Simulation summary

- amorphous Al2O3 with 7.2 OH per 100 Å² of surface, reaction [C5H7O2]* + WCl5 → Cl* + [C5H7O2]WCl4* at a full inhibitor layer of acetylacetone (enol) (bound by Hacac + OH* → C5H7O2* + H2O; 3.6 per nm²), less one molecule per cell,, supercell area of 1.11 nm²: HSE06-D3(BJ)//r²SCAN+rVV10 (remark: not checked against measurements; a surface atom is drawn up, over an unknown barrier; from a constrained structure, not a true saddle; one patch of a glass that a learned potential made; the slab has a lower form) transition-state energy (relative to the separated reactants) -1.00 eV, activation barrier (from the adsorbed state) 0.32 eV
- amorphous HfO2 with 6.7 OH per nm², reaction [C11H19O2]* + HfCp(NMe2)3 → NMe2* + [C11H19O2]Hf(C5H5)(NMe2)2* (HfCp(NMe2)3 = (cyclopentadienyl)tris(dimethylamido)hafnium) at a full inhibitor layer of 2,2,6,6-tetramethyl-3,5-heptanedione (enol) (bound by Hthd + OH* → C11H19O2* + H2O; 1.7 per nm²), 1.19 nm² cell: ωB97M-V//r²SCAN+rVV10 (remark: not checked against measurements; from a constrained structure, not a true saddle; one patch of a glass that a learned potential made) transition-state energy (relative to the separated reactants) 3.35 eV, activation barrier (from the adsorbed state) 4.24 eV
- amorphous SiO2 with 4.1 OH per 100 Å² of surface, reaction [C6H4N3]* + Mo(CO)6 → [C6H4N3]Mo(CO)5* + CO at a full inhibitor layer of benzotriazole (bound by benzotriazole + OH* → C6H4N3* + H2O; 2.1 per nm²), less one molecule per cell,, supercell area of 1.45 nm²: ωB97M-V//r²SCAN+rVV10 (remark: not checked against measurements; from a constrained structure, not a true saddle; one patch of a glass that a learned potential made; the reference layer relaxed to a lower form; the slab has a lower form) transition-state energy (relative to the separated reactants) 0.88 eV, activation barrier (from the adsorbed state) 1.52 eV
- amorphous Si3N4, surface groups: 4.3 NH2/nm² + 4.3 NH/nm², reaction [C4H11O3Si]* + Ru(tmm)(CO)3 → [C4H11O3Si]Ru(tmm)(CO)2* + CO (Ru(tmm)(CO)3 = tricarbonyl(trimethylenemethane)ruthenium) at a full inhibitor layer of butyltrihydroxysilane (bound by Si(nBu)(OH)3 + NH2* → SiC4H11O3* + NH3; 3.4 per nm²), supercell area of 1.16 nm²: HSE06-D3(BJ)//r²SCAN+rVV10 (remark: not checked against measurements; its edge-sharing tetrahedra may be unusually reactive; one patch of a glass that a learned potential made; the slab has a lower form) transition-state energy (relative to the separated reactants) 1.73 eV, activation barrier (from the adsorbed state) 2.26 eV, reaction energy (from the separated reactants to the adsorbed products) 1.34 eV, reaction energy (from the separated reactants to the separated products) 1.41 eV
- clean (110) facet of Mo, reaction RuCp2 → Ru(C5H5)* + C5H5* (RuCp2 = bis(cyclopentadienyl)ruthenium), supercell area of 1.12 nm²: rev-vdW-DF2//r²SCAN+rVV10 (remark: r2SCAN+rVV10 missed its lab check on barriers; a higher saddle may lie on the way; crowded by its periodic images) transition-state energy (relative to the separated reactants) -2.57 eV
- clean (0001) facet of Ru, reaction HfCl4 → HfCl3* + Cl* at a full inhibitor layer of benzotriazole (bound by benzotriazole → C6H5N3*; 1.9 per nm²), less one molecule per cell,, supercell area of 1.57 nm²: rev-vdW-DF2//r²SCAN+rVV10 (remark: not checked against measurements) transition-state energy (relative to the separated reactants) -2.57 eV, activation barrier (from the adsorbed state) 0.06 eV, shift of the transition-state energy by the inhibitor (inhibited less uninhibited surface, each at its best site) -0.25 eV, reaction energy (from the separated reactants to the adsorbed products) -2.61 eV
- pristine (100) surface of TiN, reaction Mo(NtBu)2(NMe2)2 → Mo(NtBu)2(NMe2)* + NMe2* (Mo(NtBu)2(NMe2)2 = bis(tert-butylimido)bis(dimethylamido)molybdenum) at a full inhibitor layer of trimethoxy(propyl)silane (bound by Si(nPr)(OMe)3 → SiC5H13O2* + CH3O*; 1.7 per nm²), supercell area of 1.78 nm²: rev-vdW-DF2//r²SCAN+rVV10 (remark: not checked against measurements; its electronic state is in doubt) transition-state energy (relative to the separated reactants) 1.76 eV, activation barrier (from the adsorbed state) 2.37 eV, shift of the transition-state energy by the inhibitor (inhibited less uninhibited surface, each at its best site) 3.94 eV
- bare Cu(111), reaction Hf(NEtMe)4 → Hf(NEtMe)3* + NEtMe* (Hf(NEtMe)4 = tetrakis(ethylmethylamido)hafnium) at a full inhibitor layer of butanethiol (bound by BuSH → C4H9S* + ½ H2; 6.1 per nm²), 1.48 nm² cell: optB88-vdW//r²SCAN+rVV10 (remark: not checked against measurements; a higher saddle may lie on the way; a surface atom is drawn up, over an unknown barrier; from a constrained structure, not a true saddle; includes a rearrangement of the surface; the top may be a constrained point on the way into the layer) transition-state energy (relative to the separated reactants) 1.56 eV, shift of the transition-state energy by the inhibitor (inhibited less uninhibited surface, each at its best site) 2.66 eV
- clean (110) facet of W, reaction Si(nPr)(OMe)3 → Si(nPr)(OMe)2* + OMe* (Si(nPr)(OMe)3 = trimethoxy(propyl)silane), supercell area of 1.13 nm²: rev-vdW-DF2//r²SCAN+rVV10 (remark: r2SCAN+rVV10 missed its lab check on barriers) transition-state energy (relative to the separated reactants) -1.91 eV
- hydroxylated m-ZrO2(-111) with 4.5 bridging OH/nm², reaction MoCl5 → MoCl4* + Cl* at a full inhibitor layer of (dimethylamino)trimethylsilane (bound by SiMe3(NMe2) + H* → SiC3H9* + C2H7N; 3.0 per nm²), supercell area of 1.33 nm²: HSE06-D3(BJ)//r²SCAN+rVV10 (remark: not checked against measurements; from a constrained structure, not a true saddle; the top may be a constrained point on the way into the layer) transition-state energy (relative to the separated reactants) 0.22 eV, shift of the transition-state energy by the inhibitor (inhibited less uninhibited surface, each at its best site) 3.64 eV